Simulation summary

Crystal  Space group  Functional  Remark  Highest zone-center phonon frequency [cm-1]
AuCu5Sn6  #162  PBEsol  without LO-TO splitting  244
HfZr4C4  #87  PET-MAD-S 1.6 (machine-learned potential)  without LO-TO splitting  619
ZrTiPd  I4mm  PBEsol  without LO-TO splitting  269
Ga2AlBAs4  #8  PET-OMat-S (machine-learned potential)  without LO-TO splitting  582